{"formula": "atomic Cl adsorbed on bare Ge(111), with adatoms and rest atoms (2×2)", "case": "coverage 0.60 per nm²", "xc": "r2SCAN+rVV10", "remark": "the gap nearly closes, so it's sensitive to the cell and method", "deformation energy of the surface [eV]": 0.69, "interaction energy of the deformed adsorbate and surface [eV]": -4.08, "nonlocal dispersion term of the adsorption energy [eV]": -0.10, "zero-point energy change on adsorption [eV]": 0.03, "highest harmonic wavenumber of the adsorbate [cm-1]": 368}
{"formula": "In-Ga-O in the amorphous phase (In:Ga at. ratio 1:1)", "case": "O atom (bonded to 2 In and 2 Ga; 3.39 Å from the defect) at an O vacancy holding one H (charge -1; as H on metal; the missing O was bonded to 1 In and 2 Ga; nearest metals In at 1.5 Å, Ga at 1.7 Å, Ga at 2.7 Å, Ga at 3.5 Å and In at 3.7 Å)", "xc": "r2SCAN", "remark": "not checked against measurements; a learned potential made the glass; metals trap two of the electrons, and in HSE06 such forms are almost never as stable as charge +1; without the cell's charged background, about 0.2 eV higher per unit of positive charge; with the core hole its sign may differ", "initial-state O 1s binding-energy shift (relative to its element's mean in the defect-free film) [eV]": 1.14, "initial-state O 1s binding-energy shift (relative to the same atom without the defect) [eV]": 0.17}
{"formula": "surface step AlH2(N(CH3)2)* → AlH(N(CH3)2)* + H* on the Al-terminated RuAl(100) surface", "xc": "rev-vdW-DF2", "Al-H distance in the transition state (breaking bond) [Å]": 3.67, "magnitude of the transition state's imaginary frequency (rigid slab) [cm-1]": 207, "net Bader charge on the adsorbate in the transition state [e]": -1.61, "zero-point correction to the forward barrier [eV]": -0.07}
{"formula": "aqueous [ReO3(HO2)(H2O2)(H2O)]", "case": "octahedral, singlet, ligand bound by 1 O and 1 OH, protonated at O ×2 and coordinated O; ligand, in any protonation state: peroxide", "xc": "ωB97M-V/SMD//B3LYP-D4 with 12 explicit outer waters", "total intrinsic atomic orbital charge on the outer waters [e]": 0.29}
{"formula": "AgAuTe4", "sg": "P2/c", "case": "r2SCAN structure, axes b < a < c", "xc": "r2SCAN + Boltzmann transport with a constant mean free path", "remark": "this method missed its lab check; without dispersion, so weakly bound layers or chains may lie too far apart; its Fermi surface is small, so slight doping could change this greatly; it has a gap, or nearly one, in some functional, so may be no metal; the bands' parts of the mean Hall coefficient nearly cancel, so unequal scattering could change even its sign; so anisotropic that a polycrystal's value can lie far from the mean", "ordinary weak-field Hall coefficient at 295 K (negative if electron-like) (averaged over directions) [×10⁻¹⁰ m³/C]": 168}
{"formula": "platinum silicide", "sg": "Pnma", "case": "Pt randomly substituted for Si, 12.0 per 100 lattice sites, or 24% of the Si sites, atoms at rest, averaged over directions", "xc": "LDA + Kubo-Greenwood on PBEsol geometries", "remark": "not checked against measurements; the perfect host distorts too; part may come from the host's own distortion; the lattice partly rebuilt itself on relaxing; a cell changed shape, which a film might not allow", "residual resistivity [μΩ cm]": 161, "residual resistivity per defect concentration [μΩ cm per % of sites]": 13}
{"formula": "Si(100)-(2×1) with two H atoms per dimer, one at each end", "case": "surface Si atom (bonded to H and 2 Si, and to C of the adsorbate; 0.1 Å above the adsorbate-free surface's top heavy atom; one of 2 alike) beside reacted 3-hexyne (inserted into a surface Si-Si bond), coverage 0.85 per nm²", "xc": "r2SCAN+rVV10", "remark": "other products may be lower", "bond length Si-H [Å]": 1.50, "shortest bond length Si-Si [Å]": 2.35, "longest bond length Si-Si [Å]": 2.36, "bond length Si-C (to the adsorbate) [Å]": 1.89}
{"formula": "the gas-phase reaction CoCp(CO)2 + Si(CH3)(OSiH3)3 → Co(CH3)(CO)2 + Si(OSiH3)3(cyclo[CHCHCHCHCH])", "case": "second reactant: a molecular model of a methyl; surface modeled: a low-k organosilicate", "xc": "ωB97M-V//ωB97X-D3(BJ)", "remark": "not checked against measurements", "reaction enthalpy at 298 K [kJ/mol]": 204.5, "Gibbs energy of reaction at 100 °C and 1 bar [kJ/mol]": 188.7, "Gibbs energy of reaction at 200 °C and 1 bar [kJ/mol]": 184.9, "Gibbs energy of reaction at 300 °C and 1 bar [kJ/mol]": 181.0, "Gibbs energy of reaction at 400 °C and 1 bar [kJ/mol]": 177.2}
{"formula": "the reaction CH3CH2C(C)(O)CHCHC* → CH3CH2C(O)CHCHC* + C* on Rh(211)", "xc": "harmonic transition-state theory on rev-vdW-DF2", "remark": "this method missed its lab check on barriers", "log10 of the forward rate constant in s⁻¹ (200 °C)": 4.9, "log10 of the forward rate constant in s⁻¹ (300 °C)": 6.4, "log10 of the forward rate constant in s⁻¹ (400 °C)": 7.4, "log10 of the backward rate constant in s⁻¹ (300 °C, per site at unit coverages)": 1.4}
{"formula": "amorphous oxide with a metal composition of In:Ga:Zn = 2:2:1", "case": "Zn atom (bonded to 4 O at 1.88 to 2.06 Å), defect-free, quenched sample 7", "xc": "LAK on r2SCAN geometries", "remark": "such values missed their lab check; a learned potential made the glass", "quadrupole coupling C_Q of ⁶⁷Zn [MHz]": 23.9}
{"formula": "pristine (100) surface of TiN", "case": "reaction [C2H2N3]* + MoO2Cl2 → Cl* + [C2H2N3]MoO2Cl* at a full inhibitor layer of 1,2,4-triazole (bound by triazole → C2H2N3* + ½ H2; 5.6 per nm²), less one molecule per cell,, 1.78 nm² cell, gas at 10 Pa", "xc": "transition-state theory on r2SCAN+rVV10", "remark": "not checked against measurements; with estimated vibrations", "Arrhenius activation energy of the reaction from the adsorbed state (400 °C) [eV]": 1.21, "log10 of the prefactor of the reaction from the adsorbed state in s⁻¹ (400 °C)": 13.2, "log10 of the rate constant of the reaction from the adsorbed state in s⁻¹ (400 °C)": 4.2, "log10 of the forward rate per site in s⁻¹, ignoring the reverse reaction (400 °C)": 3.4}
{"formula": "OH-terminated α-cristobalite SiO2(101), 4.9 single SiOH/nm²", "case": "reaction O-H* + Si(nPr)Cl3 → O-SiCl3* + C3H8 (first ligand exchange), 1.63 nm² cell", "xc": "r2SCAN+rVV10", "remark": "not checked against measurements", "adsorption energy before reaction (negative if bound) [eV]": -0.59, "reaction energy (from the separated reactants to the separated products) [eV]": -1.27, "reaction energy (from the separated reactants to the separated products, at the best site found) [eV]": -1.34, "reaction energy (from the separated reactants to the adsorbed products, before desorption) [eV]": -1.59, "desorption energy of the gaseous product [eV]": 0.32}
{"formula": "gaseous In(guan)", "case": "guan: N,N'-diisopropyl-2-dimethylamidoguanidinato", "xc": "PBE0-D3(BJ)", "In-N distance (centre to ligand) [Å]": 2.314, "intrinsic atomic orbital charge on the central In [e]": 0.34, "Bader charge on the central In [e]": 0.63}
{"formula": "Si0.5Ge0.5(100)-(2×1), with one H on each dimer atom", "case": "reaction Ge-H* + Ge2H6 → Ge-GeH2(GeH3)* + H2, 1.22 nm² cell", "xc": "rev-vdW-DF2//r2SCAN+rVV10", "remark": "not checked against measurements; one random arrangement of the alloy", "reaction energy (from the separated reactants to the adsorbed products) [eV]": -0.66, "reaction energy (from the separated reactants to the separated products) [eV]": -0.61, "desorption energy of the gaseous product [eV]": 0.04}
{"formula": "Hf_W in the outermost atomic layer of W(100)", "xc": "BEEF-vdW on rescaled rev-vdW-DF2 geometries", "remark": "the same calculation in rev-vdW-DF2 missed its lab check on pure metals", "substitution energy (Hf taken from solid Hf, W returned to solid W) [eV]": -1.44, "segregation energy (from the like site 4.6 Å deep, negative if this site is favored) [eV]": -1.64}
{"formula": "gallium nitride", "case": "missing N atom, net spin 1 μB at charge +2 and 0 μB at charge +1", "xc": "r2SCAN + one-dimensional multiphonon theory with HSE06 coupling", "remark": "one charge is never the lowest (negative U); one charge would lose its carrier to a band; from an extrapolated curve; other routes probably dominate; such values missed their lab check badly, and real capture can be far faster", "direct multiphonon capture cross-section at 300 K (electron capture at charge +2) [cm²]": 1e-20}